Simulation summary

- SnSb$_2$O$_6$ in P-31m, no. 162: DFT-HSE06 high-frequency dielectric constant ε$_∞$ 4.34, index of refraction (n) 2.08, Δn 0.023, R (below E$_g$) 0.123, electronic polarisability 16.2 Å³ per formula unit
- Lu$_2$Ti$_2$O$_7$ in P2$_1$, no. 4: DFT-r2SCAN high-frequency dielectric constant ε$_∞$ 5.05, ε$_{ion}$ 23.5, index of refraction (n) 2.25, Δn 0.083, R (below E$_g$) 0.148, electronic polarisability 17.1 Å³ per formula unit
- GaSiAsTe in P3m1, no. 156: r2SCAN and r2SCAN+rVV10 high-frequency dielectric constant ε$_∞$ 9.67, ε$_{ion}$ 1.06, index of refraction (n) 3.11, Δn 0.451, R (below E$_g$) 0.264, electronic polarisability 18.7 Å³ per formula unit
- Sr3AgBiO6 in R-3c: DFT-r2SCAN high-frequency dielectric constant ε$_∞$ 4.10, ε$_{ion}$ 11.2, index of refraction (n) 2.02, Δn 0.094, R (below E$_g$) 0.115, electronic polarisability 20.7 Å³ per formula unit